Simulation summary

HSE gives fluorine at an interstitial site complexed with hydrogen at an interstitial site ($\mathrm{F_{i}}$–$\mathrm{H_{i}}$) in monoclinic HfO$_2$ (overall spin moment 0 μB when the defect charge is 0, 1 μB when it is -1) (remark: one charge is never the lowest (negative U); the host also self-traps holes; such values missed their lab check) an emission linewidth at 0 K for hole capture by the -1 charge state of 0.52 eV.
DD-r2SCAN gives rhodium incorporated on the silicon sublattice (RhSi) in β-Si$_3$N$_4$ (P6$_3$/m, hexagonal) (total magnetic moment 3 μB for q = -2 and 2 μB for q = -3, metastable configuration at q = -3) (remark: one charge is never the lowest (negative U); such values missed their lab check) a luminescence band width at 0 K for capture of an electron by the defect with charge -2 of 0.45 eV and an emission linewidth at 0 K for hole capture by the -3 charge state of 0.49 eV.